free-standing (112) slab of tetragonal (P42/nmc) Hf0.5Zr0.5O2 with 8 cation layers, indexed on a 3.6 × 3.6 × 5.2 Å cell, Hf and Zr in alternate planes, with 3 × (O replaced by NH) on each face per 37 Å² cell by r2SCAN on r2SCAN+rVV10 geometries (remark: not checked against measurements) => surface energy (mean of both faces, relative to the crystal and free NH3 and H2O at 0 K) 2.88 J/m2, energy relative to the bulk monoclinic (P21/c) phase and free NH3 and H2O at 0 K 938.2 meV per cation, energy of the crystal that it was cut from relative to the bulk monoclinic (P21/c) phase 114.1 meV per cation
slab model of the monoclinic HfO2 (111) surface (P21/c, free-standing, 5 cation layers), with 5 H2O taken up on each face per 49 Å² cell by r2SCAN on r2SCAN+rVV10 geometries (remark: the same calculation in r2SCAN+rVV10 missed its lab check) => surface energy (mean of both faces, relative to the crystal and free H2O at 0 K) -0.44 J/m2, energy change from the bare film (per H2O taken up, negative if favorable) -1.167 eV
slab model of the monoclinic ZrO2 (110) surface (P21/c, free-standing, 8 cation layers), with 4 H2O taken up on each face per 39 Å² cell by PBEsol on r2SCAN+rVV10 geometries (remark: the same calculation in r2SCAN+rVV10 missed its lab check) => surface energy (mean of both faces, relative to the crystal and free H2O at 0 K) -0.69 J/m2, energy change from the bare film (per H2O taken up, negative if favorable) -1.238 eV
a free-standing (11-20) film of 5 cation layers cut from wurtzite (P63mc) GaN, bare by one-shot HSE06 on r2SCAN+rVV10 orbitals and geometries (remark: not checked against measurements) => surface energy (mean of both faces) 1.88 J/m2, energy relative to the bulk wurtzite (P63mc) phase 672.0 meV per cation
I41/amd TiO2 (anatase) as a freestanding (101) slab 4 cation layers thick, 2×1 cell, with 1 H2O taken up on each face per 39 Å² cell by PBEsol on r2SCAN+rVV10 geometries (remark: the same calculation in r2SCAN+rVV10 missed its lab check) => surface energy (mean of both faces, relative to the crystal and free H2O at 0 K) 0.23 J/m2, energy change from the bare film (per H2O taken up, negative if favorable) -0.846 eV
8-cation-layer α-Al2O3(0001) slab (corundum, R-3c) in vacuum, indexed on a 4.8 × 4.8 × 13.0 Å cell, with 1 H2O taken up on each face per 20 Å² cell by LDA on r2SCAN+rVV10 geometries (remark: the same calculation in r2SCAN+rVV10 missed its lab check) => surface energy (mean of both faces, relative to the crystal and free H2O at 0 K) 0.56 J/m2, energy change from the bare film (per H2O taken up, negative if favorable) -1.781 eV
Mo3Si (Pm-3n), (110) facet, outer planes as cut: Mo2/Mo2/Si2/Mo2 at depths of 0.0/0.9/1.7/2.6 Å by RPBE//rev-vdW-DF2 (remark: not checked against measurements) => surface energy (at mid-range chemical potentials) 3.06 J/m2
Al3Ta (I4/mmm), (110) surface, outer planes as cut: AlTa/Al2/AlTa/Al2 at depths of 0.0/1.4/2.7/4.1 Å, axes: 3.8 × 3.8 × 8.6 Å by RPBE//rev-vdW-DF2 (remark: not checked against measurements) => surface energy (at mid-range chemical potentials) 2.45 J/m2
IrSi (Pnma), (101) surface, outer planes as cut: Si/Si/Si/Ir2 at depths of 0.0/1.0/1.5/1.7 Å, axes: 5.6 × 3.3 × 6.3 Å by rev-vdW-DF2 (remark: not checked against measurements) => surface energy (at mid-range chemical potentials) 2.46 J/m2, surface energy (Si-poor limit) 2.68 J/m2, surface energy (Si-rich limit) 2.24 J/m2
Al3Sc, (221) facet, L12 structure, unreconstructed, vicinal to (111), lowest-energy edge termination in PBEsol at midway chemical potentials, whose least coordinated atom is Sc with 7 neighbours, with 0.33 more Sc atoms per period than the crystal and its terraces would have by LDA on rescaled PBEsol geometries (remark: not checked against measurements) => surface energy (chemical potentials midway between the pure elements' limits) 1.66 J/m2
NbAl3 (I4/mmm), (100) facet, axes: 3.8 × 3.8 × 8.6 Å by RPBE//rev-vdW-DF2 (remark: not checked against measurements) => surface energy 1.86 J/m2
Mo3Al (Pm-3n), (111) facet, outer planes as cut: Mo3/Al/Mo3/Al at depths of 0.0/0.7/1.4/2.1 Å by RPBE//rev-vdW-DF2 (remark: not checked against measurements) => surface energy (at mid-range chemical potentials) 3.05 J/m2
Ir (Fm-3m), (211) facet by rev-vdW-DF2 (remark: not checked against measurements) => surface energy 3.09 J/m2
RhAl (Pm-3m), (100) facet, outer planes as cut: Rh/Al/Rh/Al at depths of 0.0/1.5/3.0/4.5 Å by r2SCAN+rVV10//rev-vdW-DF2 (remark: not checked against measurements) => surface energy (at mid-range chemical potentials) 3.44 J/m2
freestanding (110)-oriented rutile GeO2 (P42/mnm) film 4 cation layers thick, at -2% biaxial strain, bare by r2SCAN on r2SCAN+rVV10 geometries (remark: not checked against measurements) => surface energy (mean of both faces, relative to the equally strained crystal) 1.12 J/m2, energy relative to the bulk rutile (P42/mnm) phase without strain 361.7 meV per cation, energy of the equally strained crystal that it was cut from relative to the bulk rutile (P42/mnm) phase without strain 61.7 meV per cation, magnitude of the difference between its faces' vacuum levels 0.00 eV
WSi2 (I4/mmm), (103) surface, axes: 3.2 × 3.2 × 7.9 Å by optB88-vdW//rev-vdW-DF2 (remark: not checked against measurements) => surface energy 2.38 J/m2